crystal  method  remark  segregation energy relative to the most stable site in bulk W (negative = favourable) [eV]
Si diffusion along the Σ5 (001) twist grain boundary in bcc W  PBEsol  the same calculation in r2SCAN missed its lab check  -1.41